DFT-PBE gives the (100) surface of Ga2AlP3 (Imm2) (5.8 Å film) an electron affinity χ of 4.99 eV.